Computed values

In2AlP2As [Cm]; PET-MAD-S 1.6 (machine-learned potential) (remark: without LO-TO splitting); maximum zone-center phonon frequency (no LO-TO splitting): 409 cm⁻¹
BaCdAsF [No. 129], +0.75% uniaxial strain parallel to [001]; DFT-PBEsol (remark: without LO-TO splitting); maximum zone-center phonon frequency (no LO-TO splitting): 252 cm⁻¹
Sr$_{2}$HfNiO$_{6}$ [No. 123]; PET-OMat-S (machine-learned potential) (remark: without LO-TO splitting); maximum zone-center phonon frequency (no LO-TO splitting): 654 cm⁻¹
Mg$_{2}$Ni [No. 225]; DFT-PBEsol (remark: without LO-TO splitting); maximum zone-center phonon frequency (no LO-TO splitting): 273 cm⁻¹
ScAgCu$_{4}$ [No. 216]; DFT-PBEsol (remark: without LO-TO splitting); maximum zone-center phonon frequency (no LO-TO splitting): 329 cm⁻¹
C2H6Cl5TaTe [Cmc21]; MACE-MPA-0+D3(BJ) (machine-learned potential) (remark: without LO-TO splitting); maximum zone-center phonon frequency (no LO-TO splitting): 3147 cm⁻¹
B$_{5}$N$_{2}$PAs$_{2}$ [No. 160]; MACE-MPA-0 (machine-learned potential) (remark: without LO-TO splitting); maximum zone-center phonon frequency (no LO-TO splitting): 972 cm⁻¹
Na$_{2}$UO$_{3}$ [No. 12]; DFT-r2SCAN (remark: doubtful; without LO-TO splitting); maximum zone-center phonon frequency (no LO-TO splitting): 526 cm⁻¹
RbZn$_{4}$As$_{3}$ [No. 123], +0.5% equibiaxial strain in (001); DFT-PBEsol (remark: without LO-TO splitting); maximum zone-center phonon frequency (no LO-TO splitting): 225 cm⁻¹
Mn$_{2}$RuGa [No. 123]; DFT-PBEsol (remark: not the ground state; without LO-TO splitting); maximum zone-center phonon frequency (no LO-TO splitting): 283 cm⁻¹
CdSnSeTe, 2D sheet, isotropic in-plane strain of +2%; PET-OMat-S (machine-learned potential) (remark: without LO-TO splitting); maximum zone-center phonon frequency (no LO-TO splitting): 158 cm⁻¹
Zr$_{2}$V$_{3}$Mo$_{2}$ [No. 166]; MACE-MPA-0 (machine-learned potential) (remark: doubtful: it relaxed to a cell whose proportions differ from the given one's by over 8%; without LO-TO splitting); maximum zone-center phonon frequency (no LO-TO splitting): 216 cm⁻¹
Rb$_{2}$AgP [No. 63]; DFT-r2SCAN (remark: without LO-TO splitting); maximum zone-center phonon frequency (no LO-TO splitting): 287 cm⁻¹
BaReF$_{6}$ [No. 148]; SevenNet-l3i5 (machine-learned potential) (remark: without LO-TO splitting); maximum zone-center phonon frequency (no LO-TO splitting): 586 cm⁻¹
Ti5Pt3 [P4/mmm]; MACE-MPA-0 (machine-learned potential) (remark: doubtful: it relaxed to a cell whose proportions differ from the given one's by over 8%; without LO-TO splitting); maximum zone-center phonon frequency (no LO-TO splitting): 326 cm⁻¹
Fe$_{2}$PtMnNi$_{4}$ [No. 123]; DFT (LDA) (remark: without LO-TO splitting); maximum zone-center phonon frequency (no LO-TO splitting): 285 cm⁻¹